First-principles data

crystal; symmetry; case; measured; functional; remark; result
CoSi4; #152; neutral Co vacancy defect, supercell of 30 atoms; -; HISS; doubtful: the average over energy may be far from the value at the Fermi level itself, and can even change the other way; density of states within about 0.4 eV of the Fermi level 0.202 states/eV per atom
MnSb2S4; #2; P-on-S substitution (site 4 of 4), 1 of 16 replaced; undoped MnSb2S4 (phase not stated): band gap = 1.0 eV (600 to 750 K, thermal gap, electrical conductivity); HSE06; not the ground state; "theoretical widest gap near the Fermi level 0.624 eV; theoretical gap between filled and empty levels 0.000 eV; net spin moment of the cell 19 μB; largest spin moment on one atom 4.476 μB"
ScCu2InO4; #12; Ni-on-Cu substitution (site 2 of 3), 1 of 8 replaced; -; r²SCAN; -; substitution energy 0.62 eV
CoRu3Ni3; #44; -; -; PET-OMat-S (machine-learned potential); -; formation energy 0.13 eV/atom
Ca5Sc3; #65; -; -; r2SCAN-L; doubtful: it includes the strain energy of another functional's geometry; formation energy 0.26 eV/atom
Ir2CuZn5; #139; Ru-on-Ir substitution, 1 of 8 replaced; -; r2SCAN-L; -; density of states within about 0.4 eV of the Fermi level 0.342 states/eV per atom
Cd4MgHgZn2Te8; #44; -; -; PBEsol; -; mean electron effective mass 0.06 m_e
Au6Ag2Zn3; #12; Mg-on-Ag substitution, 1 of 6 replaced; -; PET-MAD-S 1.6 (machine-learned potential); -; substitution energy -1.22 eV
HfRuPtSi2; #119; neutral Hf-on-Ru antisite, relative to the pure elements, supercell of 45 atoms; -; MACE-MPA-0 (machine-learned potential); -; formation energy 1.07 eV
Ba2ZnNAs (0 1 0); #11; 6.2 Å thick film; -; HISS; -; ionization energy 3.35 eV
Rb2PuO2Br4; #12; -; -; r²SCAN; -; largest spin moment on one atom 2.487 μB
La4GeAs2; I-42d; Sb substituting for As, 1 in 8; -; BEEF-vdW; doubtful: it includes the strain energy of another functional's geometry; substitution energy 0.60 eV
MgZnO2; P-4m2; (100) surface, 4.9 Å film; -; r2SCAN+D3(BJ)-ATM; -; ionization energy 5.73 eV
Bi3InSe6; #36; Sn-on-In substitution, 1 of 4 replaced; -; MACE-MPA-0+D3(BJ) (machine-learned potential); -; substitution energy 0.41 eV
Al2S2Se; #12; two-dimensional crystal, 2-layer-thick film; -; rVV10; -; ionization energy 5.98 eV
CaB2C2; #140; Y-on-Ca substitution, 1 of 8 replaced; -; PBEsol; -; substitution energy -0.85 eV